First-principles data

Crystal; Space group; Theory; Result
Ti3RhCo2; P4/mmm; PBEsol; "unit cell dimension a 2.942 Å; c-axis lattice parameter 9.189 Å; ρ_calc 7.607 g/cc; mean NN distance 2.562 Å; avg. distance from Co to its 8 NNs 2.548 Å"
Ca2AlTaO6; Fm-3m; LDA; "mean electronic dielectric constant ε_∞ 4.439; long-wavelength index of refraction (isotropic average) 2.107; optical anisotropy Δn (n_e − n_o) 0.000"